DFT results

formula	symmetry	system	theory	remark	result
the transition state of the gas-phase ligand exchange Ti(N(CH3)2)2Cl2 + Si2H6 → TiH(N(CH3)2)2Cl + SiH3SiH2Cl	-	singlet path	ωB97X-D3(BJ)	-	interatomic distance R(Ti-Cl) of the cleaving bond 2.48 Å; MBO of the breaking Ti–Cl bond 0.54; interatomic distance R(Si-H) of the cleaving bond 1.65 Å; MBO of the breaking Si–H bond 0.44; length of the forming Ti–H bond 1.81 Å; BO_Mayer(Ti–H) of the forming bond 0.43
amorphous In-Ga-Zn oxide (In:Ga:Zn = 2:3:1)	-	O atom (neighbours Ga at 1.80 Å (which has 4 O), In at 2.09 Å (5 O), In at 2.15 Å (5 O); 3.24 Å from the defect) at an O vacancy (charge +2; the missing O was bonded to 2 Ga and 1 Zn; nearest metals Ga at 1.7 Å, Ga at 2.3 Å, Zn at 2.5 Å, Ga at 3.4 Å and Zn at 3.7 Å), 1 eV broadening, energy scale calibrated to ZnO's measured peak	r2SCAN with a full core hole	not checked against measurements; a learned potential made the glass; includes a lasting rearrangement of the glass	σ$_{peak}$ (O K-edge absorption, 1st of 4 peaks) 1.00 Mb; X-ray absorption cross-section σ at the 2nd of 4 O K-edge peaks 0.78 Mb; peak absorption cross section σ$_{peak}$ at the oxygen K edge (3rd peak out of 4) 0.64 Mb; oxygen K-edge X-ray absorption cross section at peak 4 of 4 0.43 Mb
Rh interstitial in a-Ge$_{2}$As$_{3}$Se$_{5}$	-	charge state 0, averaged over the lowest-energy site in each cell	DD-PBE0 on r2SCAN geometries	not checked against measurements; a learned potential made the glass; charge or spin leaves the guest in some cells; the guest binds to a flaw of the glass in some cells; the glass settled further in some cells	E$_{sol}$ vs. isolated Rh atom -5.13 eV
cubic indium arsenide	F-43m	under equibiaxial tensile strain in the (100) plane, relaxed along the normal	r2SCAN	-	E$_{strain}$ at 22% biaxial strain 382.2 meV/atom
4H-SiC(0001), with one OH on each top Si atom	-	reaction O-H* + Ti(NMe2)4 → O-Ti(NMe2)3* + HNMe2 (first ligand exchange), 0.98 nm² cell	r2SCAN+rVV10	on the hexagonally stacked one of this polytype's two terraces	R(H-N) in the transition-state geometry, new bond 1.31 Å; R(Ti-O) in the transition-state geometry, new bond 3.47 Å; TS bond length of the O–H bond that is cleaved 1.19 Å; TS bond length of the Ti–N bond that is cleaved 2.04 Å; ν$_{i}$(TS), lower bound 683 cm-1
C	Fd-3m	Ag on C's site, net spin 1 μB at charge +2 and 2 μB at charge +1	HSE06	the spin is unsure; the carrier changes its orbital on the way; from an extrapolated curve; such barriers missed their lab check, and real ones can be far lower	height of the crossing point above the initial-state minimum in the configuration coordinate diagram, hole capture at q = +1 0.07 eV
monoclinic zirconia	-	Sc$_{Zr}$–F$_{O}$ center, charge +1, spin 1/2, on the O site with 3 Zr at a mean 2.09 Å, about C1 symmetry, nucleus: Zr with 7 O at 2.05 to 2.24 Å, 2.19 Å from the atom with the most spin	DD-PBE0 on HSE06 geometries	-	quadrupole interaction constant eQV_zz/h for zirconium-91 -25.6 MHz; N↑ − N↓ in the atom's Voronoi cell -0.014 electrons
the aqueous cleavage of the B-N bond of B(NH2)(OH)-NHB(NH2)2 (a cluster model of boron nitride) by water (helped by H3PO4)	-	3 further explicit waters, etchant at 1 mol/L, associative path	ωB97M-V/SMD//B3LYP-D4	this method missed its lab check	reactant-complex free energy at 25 °C, referenced to the free reactants 7.1 kJ/mol; Gibbs free energy at 25 °C of adduct intermediate Int1 referenced to the infinitely separated reactants 0.7 kJ/mol; Gibbs energy ΔG of the 2nd intermediate (addition complex) relative to the infinitely separated reactants at 25 °C -16.7 kJ/mol; G$_{rel}$ of the 3rd TS (H transfer, T = 25 °C, zero at separated reactants) 1.7 kJ/mol; Gibbs energy ΔG at 25 °C of the third intermediate (an adduct) referenced to infinitely separated reactants -35.2 kJ/mol; G(TS4) − G(separated reactants) for B-N cleavage at 25 °C 0.3 kJ/mol
m-hafnium oxide	-	S$_{O}$–Nb$_{Hf}$ center, charge -1, spin 1, on the O site with 3 Hf at a mean 2.08 Å, about C1 symmetry, nucleus: Nb with 6 O at 2.16 to 2.25 Å and 1 S at 2.34 Å, part of the defect and with the most spin	DD-PBE0 on HSE06 geometries	-	N↑ − N↓ in the atom's Voronoi cell 1.431 electrons
clean Pd(111) surface	-	Cl atom (in Cl4W; bonded to W) of the adsorbed product of the step WCl5 → WCl4* + Cl*, adsorbed at an areal density of 0.95/nm²	PBEsol ΔSCF on r2SCAN+rVV10 geometries	not checked against measurements; the product may have lower forms	Cl 2p3/2 binding energy shift relative to Cl bonded to H in gas-phase HCl (work function of the adsorbate-free surface added) -3.84 eV
amorphous InGaZnO4 with 6.9 OH per nm²	-	band of the In-O stretch of OH bonded to Ga and In (mixed with the bend of OH bonded to Ga and In; one mode per cell) at the reacting site before the step O-H* + O-AlCl2* → (O)2AlCl* + HCl (earlier: AlCl3 monomer binds at O-H and loses Cl as HCl), 1.2 nm² cell	rev-vdW-DF2	one small patch, and a learned potential made the glass; other bonds also changed, which the equation doesn't show	average length of the stretching bonds 2.161 Å
non-crystalline In–Ga–Zn oxide with [In]:[Ga]:[Zn] = 3:2:1	-	O atom (neighbours Ga at 1.86 Å (which has 4 O), In at 2.14 Å (5 O), In at 2.17 Å (5 O); 2.06 Å from the defect) at an O vacancy (charge +2; the missing O was bonded to 3 In; nearest metals In at 2.0 Å, In at 2.3 Å, In at 2.4 Å, Ga at 3.1 Å and Ga at 3.4 Å)	r2SCAN with half a core hole	such values missed their lab check; a learned potential made the glass	E$_{onset}$(with defect) − E$_{onset}$(without defect) for the same atom's O K-edge absorption -0.34 eV; O K-edge NEXAFS centroid shift referenced to the same atom without the defect 0.00 eV
PtF6 adsorbed on Si-terminated PtSi(011) (axes b < a < c) precovered with 17.7 Pt per nm²	-	1.58 nm² cell	rev-vdW-DF2	this method missed its lab check on clean surfaces; an adsorbed state may be short-lived; it may split as it lands	E$_{ads}$ − E$_{ads}$(clean surface), positive if weaker 2.70 eV
Al(CH$_{3}$)* → Al* + CH$_{3}$* on Rh(100)	-	-	harmonic transition-state theory on rev-vdW-DF2	this method missed its lab check on barriers	log10(k$_{f}$/s⁻¹) at 200 °C 5.8; log10(k$_{f}$/s⁻¹) at 300 °C 6.9; log10(k$_{f}$/s⁻¹) at 400 °C 7.6; base-10 logarithm of the per-site reverse rate constant in s⁻¹ at 300 °C and unit coverages 9.8
am-Al$_{2}$O$_{3}$ with a surface OH concentration of 7.2 per nm²	-	C atom (in a molecule with no bond to the surface; bonded to 2 H, C and Ru; one of 2 alike) of intact adsorbed (2,4-dimethylpentadienyl)(ethylcyclopentadienyl)ruthenium, adsorbed at an areal density of 0.90/nm²	HSE06 ΔSCF on r2SCAN+rVV10 geometries	its lab check passed, but had no case like this; one small patch, and a learned potential made the glass; the surface is metastable, as it has a lower form	C 1s binding energy (referenced to the vacuum level of the adsorbate-free surface, calibrated to one measured line) 288.84 eV
hydroxylated α-cristobalite SiO$_{2}$(101) (single silanols, 4.9 OH/nm²)	-	surface O atom (bonded to H and Si, and to W of the adsorbate; donating an H bond to O; 0.2 Å below the adsorbate-free surface's top heavy atom) beside intact adsorbed WCl5, adsorbed at an areal density of 0.61/nm²	r2SCAN on r2SCAN+rVV10 geometries	-	Bader effective charge of oxygen in the ground state -1.58 e; Bader charge of O with the core hole (hole charge included) -1.07 e
reaction Cu(P(CH3)3)(acac)* → Cu(CH3C(O)CHC(CH2)O)(P(CH3)3)* + H* on Al-terminated θ-CuAl2(001) precovered with 15.9 Al per nm²	-	1.83 nm² cell, acac: acetylacetonate	optB88-vdW//rev-vdW-DF2	the same calculation in rev-vdW-DF2 missed its lab check on clean surfaces' barriers; the surface itself rearranges; the clean surface was searched harder than the layer; it binds differently on the clean surface	transition-state destabilization relative to the clean surface, both energies referenced to the gas (positive = less stable) 0.39 eV
Hf$_{0.5}$Zr$_{0.5}$O$_{2}$ (polar orthorhombic, No. 29) doped with Sc and P on 6.25% and 6.25% of the cation sites respectively	-	stress-free, one Hf$_{14}$Zr$_{14}$Sc$_{2}$P$_{2}$O$_{64}$ SQS, monodomain, 1 = long axis, 3 = polarization direction with fluorite as the nonpolar reference	r2SCAN+rVV10	not checked against measurements; linear only in small strains; functionals disagree widely	piezoelectric stress coefficient e$_{33}$ -0.55 C/m²
non-crystalline In–Ga–Zn oxide with [In]:[Ga]:[Zn] = 3:1:1	-	Zn atom (with a share of the trapped electrons; neighbours O at 1.98 and 1.99 Å; nearest metal In at 2.55 Å; 5.41 Å from the defect) at interstitial H (charge -1; as a hydroxyl; nearest metals Ga at 2.5 Å, In at 2.7 Å, Ga at 2.7 Å, In at 2.9 Å and Ga at 3.1 Å)	HSE06 ΔSCF on r2SCAN geometries	not checked against measurements; a learned potential made the glass; it may ionize in a larger cell; metals trap two of the electrons, and in HSE06 such forms are almost never as stable as charge +1; includes a lasting rearrangement of the glass; without the cell's charged background, about 0.2 eV higher per unit of positive charge	Zn 2p chemical shift in binding energy, referenced to the average of all Zn sites in the defect-free film 0.18 eV
Ag at the (10-13)[1-210] symmetric tilt grain boundary in hcp Ru	-	substituting on the most open Ru site, one solute atom per 0.67 nm²	r2SCAN	this method missed its lab check	solute binding energy relative to a substitutional site in bulk Ru, negative if bound -0.74 eV
gallium arsenide	-	Cr$_{Ga}$, charge 0, spin 3/2, about C3v symmetry, nucleus: As with 4 Ga at 2.45 Å, 6.14 Å from the atom with the most spin, mean of 3 alike	r2SCAN on HSE06 geometries	-	⁷⁵As nuclear quadrupole coupling constant -3.32 MHz; N↑ − N↓ in the atom's Voronoi cell 0.003 electrons
hexagonal tantalum nitride	P-6m2	unsupported (0001) film with a thickness of 3.03 nm, made, 21-atomic-layer slab with two Ta-terminated surfaces	RPBE on rescaled r2SCAN geometries	functionals differ widely on its moments	DOS at E$_{F}$ 0.180 states/(eV atom)
tetragonal gallium aluminum antimonide (GaAlSb$_{2}$)	P-4m2	O$_{Sb}$, alloy with ordered site occupancies	DD-RSH-CAM	this method missed its lab check	max. stable charge state q 1 e; lowest stable charge state -1 e
amorphous In-Zn oxide (In:Zn = 1:1)	-	O atom (bonded to 3 Zn; to 1 In and 3 Zn without the defect; 3.41 Å from the defect) at interstitial H (charge -1; as a hydroxyl; nearest metals In at 2.2 Å, Zn at 2.3 Å, Zn at 2.3 Å, Zn at 2.5 Å and Zn at 2.8 Å)	LAK on r2SCAN geometries	such values missed their lab check; a learned potential made the glass; it may ionize in a larger cell; metals trap two of the electrons, and in HSE06 such forms are almost never as stable as charge +1	oxygen-17 quadrupolar coupling C_Q 4.82 MHz